DFT results

Calculations on BaCu₂PbTe₄ (space group Imma, #74) with DFT-PBEsol yield a density of states within about 0.4 eV of the Fermi level of 0.211 states/eV per atom.

With DFT (r2SCAN), we obtain for AuGa₃Sc₂ (space group P3m1, #156) a lattice constant a of 4.324 Å and a lattice constant c of 6.775 Å.

Calculations on substitutional Mg on the Zn site in Ga₂O₄Zn (space group Imma, #74) (1 out of 4) with r2SCAN+rVV10 yield a substitution energy of -3.03 eV.

Calculations on N₂STi₂ (space group Cmc2₁, #36) with DFT-PBEsol yield a shear modulus (Hill average) of 20.43 GPa, a Young's modulus (Hill average) of 51.58 GPa, a highest zone-centre vibration of the computed cell of 774.6 cm⁻¹, a Poisson's ratio (Hill average) of 0.262, a longitudinal speed of sound in a polycrystal of 4.654 km/s and a transverse speed of sound in a polycrystal of 2.642 km/s.

With TASK, we obtain for Cu₂Se₂Sr (space group P-3m1, #164) a computed smallest direct gap of 1.596 eV.

Calculations on a neutral N interstitial in La3Sc2Ge3 (space group P63/mcm) (32-atom cell, from the pure elements) with DFT-PBEsol yield a defect formation energy of -3.02 eV.

Calculations on the (10-10) surface plane of AlNi₄ZnZr₂ (space group P-3m1, #164) (film 7.0 angstroms in thickness) with DFT-PBEsol yield a surface energy of 2.53 J/m².

Calculations on the (110) surface plane of CSi₂ (space group I4₁/amd, #141) (film 4.6 angstroms in thickness) with DFT (LDA) yield a computed band gap of 0.00 eV.